First-principles data

| compound | space group | system | functional | remark | mean phonon scattering rate at 0.5 THz due solely to defect-induced IFC changes [ns⁻¹] | mean phonon scattering rate at 1 THz due solely to defect-induced IFC changes [ns⁻¹] | mean phonon scattering rate at 1.5 THz due solely to defect-induced IFC changes [ns⁻¹] | mean phonon scattering rate at 2 THz due solely to defect-induced IFC changes [ns⁻¹] | mean phonon scattering rate at 3 THz due solely to defect-induced IFC changes [ns⁻¹] | mean phonon scattering rate at 4 THz due solely to defect-induced IFC changes [ns⁻¹] |
|---|---|---|---|---|---|---|---|---|---|---|
| indium nitride (InN) | - | substitutional La impurity at the In site, defect conc. 1E20/cm³, charge 0 | r2SCAN + T-matrix and Boltzmann transport | this method missed its lab check | 0.050 | 0.84 | 5.4 | 37 | 30 | 11 |
| zinc-blende GaAs | F-43m | interstitial Cl, charge +1, no free-carrier scattering, 1e20 defects/cm³ | HSE06 (partly with r2SCAN force constants) + T-matrix and Boltzmann transport | the same calculation in r2SCAN missed its lab check on dopants that give free carriers; the defect's scattering is probably a little low; from a small supercell, whose images affect the defect strongly; rough, as an atom is too loosely held to be harmonic | 0.022 | 0.59 | 20 | 65 | 51 | 13 |